First-principles data

Compound, Space group, Functional, Bulk modulus [GPa]
F6 Hf1 Li1 Rb1, "P312, trigonal", DFT-PBEsol, 25
Ba5 O8 Sr1 Zr1, "Immm, orthorhombic", DFT-PBEsol, 83
Al1 Cu1 Ta1, "P6̄2m, hexagonal", DFT-PBEsol, 173
Cd3 Mg2 S4 Se1, "Cm, monoclinic", PET-OMat-S (machine-learned potential), 52
KSr2O6I, R-3, DFT-PBEsol, 60
In5AlN3P3, P3m1, hybrid DFT (HSE06), 97
Cs2Na2SeIBr, I4mm, DFT-PBEsol, 8
Mg2SeTe, P4/mmm, DFT-PBEsol, 57
Be2 Se2 Te1 Zn1, "I4̄m2, tetragonal", PET-OMat-S (machine-learned potential), 60
Cd1 Cu1 In1 Mg1 Se4, "Cm, monoclinic", DFT-PBEsol, 54
Bi2 Mg2 Zn1, "P3m1, trigonal", PET-MAD-S 1.6 (machine-learned potential), 45
Ir1 Nb1 Ru1, "P6₃/mmc, hexagonal", DFT-PBEsol, 289